Computed values

1. monoclinic ordered CuAlTe1.5Se0.5 (C2): HSE06 hybrid DFT computed band-gap energy 2.03 eV
2. chalcopyrite LiGaTe2 (I-42d), temperature: 300, mass of: Li, mass: 107.9: Boltzmann equation in r2SCAN+rVV10, with Li's mass set to 107.9 share of κ_lat due to interband phonon tunnelling at 300 K (r2SCAN, Boltzmann equation, mass substitution on one element) 2.87 %, Γ_4ph/Γ_total of heat-carrying phonons at 300 K (r2SCAN, BTE, mass of one element changed) 14.2 %, phonon mean free path at 50% cumulative lattice thermal conductivity at 300 K (BTE, r2SCAN, one element's mass changed) 80.1 nm, κL along a at 300 K (BTE, r2SCAN, one element's mass modified) 2.51 W m⁻¹ K⁻¹, κL along b at 300 K (r2SCAN, phonon BTE, modified mass for one element) 2.51 W m⁻¹ K⁻¹, phonon thermal conductivity in the c direction at 300 K from the BTE with r2SCAN force constants and one element assigned a different mass 3.03 W m⁻¹ K⁻¹
3. orthorhombic CClF3 (Cmc2_1): HSE06+D3 magnetization M 0.00 Bohr magnetons per atom
4. monoclinic double perovskite Lu2NiMnO6: r2SCAN+U K0 201 GPa
5. NaCd2InTe4 (I-42m): PBEsol, with HSE06's band energies acoustic-mode share of the resistance to electron transport, to the nearest 5 percent 0.00 %, electron momentum scattering time 56 fs, electron mobility along the highest-mobility axis (full matrix elements) 660 cm² V⁻¹ s⁻¹, absolute value of the Seebeck coefficient S at n = 10¹⁸ cm⁻³ (n-type, same model) 240 μV/K, HSE06 electron DOS effective mass 0.14 m_0, ab-plane electron mobility μe for tetragonal, trigonal or hexagonal symmetry 640 cm² V⁻¹ s⁻¹
6. huntite-type YAl3(BO3)4: r2SCAN+rVV10 K0 209 GPa
7. pyrite-type MgTe2 (Pa-3): r2SCAN meta-GGA crystal density 5.23 g cm⁻³, energy relative to the most stable decomposition products -6 meV/atom, E_coh 2.79 eV/atom
8. cubic Cu3AsS4 (P-43m), (110) face: r2SCAN meta-GGA specific surface energy 0.31 J/m2
9. rhombohedral NaCa3IrO6 (R-3c): r2SCAN meta-GGA enthalpy of formation -2.36 eV/atom
10. orthorhombic InGa2N3 (Cmc2_1): r2SCAN meta-GGA crystal density 6.50 g cm⁻³, energy relative to the most stable decomposition products 12 meV/atom, E_coh 4.20 eV/atom
11. Ca4Mg3H14 (P-62m), gap: G0W0, wavelength: 589, thickness: 500: r2SCAN with independent particles and G0W0's gap, at long wavelengths n(0) (IPA) 1.84, long-wavelength birefringence in the independent-particle approximation 0.045
12. tetragonal Mg3MnTe4 (P-4m2): Boltzmann equation in r2SCAN (remark: without scattering by spins) κL,max/κL,min at 300 K (r2SCAN, BTE) 1.02, r2SCAN BTE phonon thermal conductivity κph in the direction of poorest heat conduction at 300 K 12.02 W m⁻¹ K⁻¹, r2SCAN direction-averaged lattice thermal conductivity κL at 300 K 12.18 W m⁻¹ K⁻¹